Within r²SCAN, Au₃CuLa₂ in Fmmm is found to have an E_form of -0.8 eV/atom.

Within r²SCAN, NiB in Pnma is found to have a Vzz at the Ni nucleus of 2.60 ×10²¹ V/m², an EFG asymmetry parameter η at the Ni site of 0.48, an absolute value of the nuclear quadrupole coupling constant of nickel of 10.2 MHz, a highest pure quadrupole resonance frequency of nickel of 5.29 MHz, a Vzz at the B nucleus of -0.41 ×10²¹ V/m² and an EFG asymmetry parameter η at the B site of 0.67.

ThRuAl in Pnma was studied in r²SCAN, where its dNN(Ru–Al) equals 2.64 Å and its dNN(Th–Ru) equals 2.95 Å.

Within r²SCAN, Ni₄Sc₃Y in R3̄m is found to have a mean net atomic charge of Y from Bader analysis of 1.52 e, a mean net atomic charge of Sc from Bader analysis of 1.46 e and a mean net atomic charge of Ni from Bader analysis of -1.48 e.

Within r2SCAN+rVV10, C10H11BrO2 in P21 is found to have an electron effective mass along a direction 3° from [001] of 3.1 m₀, a mn* at 3° to the bc-plane normal of 5.7 m₀ and an effective mass of electrons along the crystallographic b axis of 12 m₀.

Within r2SCAN+U, Na₃CrP₂O₈ in C2/m is found to have a slope of Eg versus pressure of 29.1 meV/GPa, a calculated band-gap deformation potential dE_g/d ln V of -2.63 eV, a calculated direct band gap deformation potential ∂Eg,dir/∂ln V of -2.61 eV, a logarithmic derivative of the magnetic moment with respect to volume of 0.07 and an incompressibility K of 90.3 GPa.

Y₃Si₂S₈Br in C2/c was studied in r²SCAN, where its distance to the convex hull equals 17 meV atom⁻¹, its atomization energy per atom equals 5.00 eV/atom and its density equals 3.53 g cm⁻³.

Within r²SCAN, GaPtPdBa in R3m is found to have a cell volume per atom of 24 A^3/atom.

AlRuMnV in F4̄3m was studied in r²SCAN, where its m(V) equals -1.07 μB, its m(Mn) equals 2.11 μB and its m(Ru) equals 0.16 μB.

MgPd6Si4 in P-6m2 was studied in r²SCAN, where its plasma frequency ωp equals 4.04 eV, its RMS Fermi velocity equals 5.62 ×10⁵ m/s, its ρ0 × λ equals 18.3 ×10⁻¹⁶ Ω m², its smallest principal plasma frequency equals 3.87 eV, its maximum Drude plasma frequency equals 4.35 eV and its ρλ product along the best axis equals 15.6 ×10⁻¹⁶ Ω m².

Tl3CrBr6 in P21/c was studied in HSE06, where its largest unsigned sphere-projected magnetic moment among chromium sites equals 2.94 μB.

AlAgMgBa in R3m was studied in r²SCAN, where its mean Bader atomic volume of barium equals 34.2 Å^3, its mean Bader atomic volume of magnesium equals 9.8 Å^3, its mean Bader atomic volume of silver equals 38.3 Å^3 and its mean Bader atomic volume of aluminum equals 35.9 Å^3.

Fe₂NiKBr₈ in P1 was studied in r2SCAN+U+rVV10, where its electron effective mass m* equals 6.80 m₀.

NdAg2In in Fm-3m was studied in r²SCAN, where its absorption cross section per unit volume of a small sphere in water from 400 to 700 nm equals 17 μm²/μm³ and its absorption cross section per unit volume of a small sphere in water from 700 to 1350 nm equals 6.4 μm²/μm³.

PtYbO₃ in Cmcm was studied in r²SCAN, where its density of states at the Fermi level equals 1.10 per eV per atom.

Within r2SCAN+SOC, K4OBr2 in I4/mmm is found to have a hole-band spin splitting of 0.00 meV, a k-linear spin-splitting coefficient of the valence band of 0.00 eV Å, a spin-splitting energy ΔE (CB) of 0.00 meV and a CB spin-splitting coefficient α of 0.00 eV Å.